crystal & symmetry & system & lab value & method & remark & result \\
\hline
trigonal V3NbAl2N2 & P3m1, #156 & +1.5% biaxial strain in the (11-20) plane & - & r2SCAN meta-GGA & - & ε⊥ (normal to the (11-20) plane) -0.967 % \\
trigonal Mn2Ga2Se5 & P-3m1, #164 & - & - & BEEF-vdW & not the ground state & net spin moment 1.09 μB/atom \\
tetragonal Na3AlF6 & I4/mmm, #139 & - & - & GW (G0W0@HSE06) & - & computed VBM–CBM gap 10.26 eV \\
monoclinic HfZrGe2O8 & C2/m, #12 & - & - & MACE-MPA-0 (machine-learned potential) & - & formation energy per atom -2.62 eV per atom \\
tetragonal Co3Ga & I4/mmm, #139 & on the lattice of Rh3Ga & - & r2SCAN meta-GGA & - & density of states within about 0.2 eV of the Fermi energy 0.627 states/eV per atom; average vF 3.650 10⁵ m/s; spin polarization near the Fermi level -45.81 %; max. atomic spin moment ms 1.849 μB \\
tetragonal Sr2RhCoSi2 & P-4m2, #115 & +3.6% biaxial strain in the (001) plane & - & PET-OMat-S (machine-learned potential) & - & energy relative to the unstrained structure 13.77 meV/atom; average of the two in-plane principal stresses (tension taken as positive) 3.448 GPa \\
stannite-type Cu2MnGeSe4 & - & - & - & GGA-PBEsol & - & formation energy per atom -0.24 eV per atom \\
orthorhombic HfO2 & Pbcn, #60 & +0.75% uniaxial strain along [001] & unstrained HfO2 (phase not stated): band gap 5.8 eV (approximate) & DD-RSH-CAM & - & computed VBM–CBM gap 7.46 eV \\
monoclinic MgMnMo2O8 & P2, #3 & +0.5% biaxial strain in the (010) plane & - & r2SCAN meta-GGA & - & harmonic mean of the directional hole effective masses 1.437 mₑ; max. atomic spin moment ms 4.366 μB; energy relative to the unstrained structure 0.379 meV/atom; average of the two in-plane principal stresses (tension taken as positive) 1.284 GPa \\
monoclinic BaVI4 & P2/m, #10 & - & - & vdW-DF-cx & - & formation energy per atom -1.61 eV per atom \\
rhombohedral HfNb3O6 & R-3, #148 & - & - & r2SCAN meta-GGA & - & computed VBM–CBM gap 1.27 eV \\
urea phase IV (CH4N2O) & - & - & - & vdW-DF3-opt2 & - & average volume per atom 8.2 Å^3/atom \\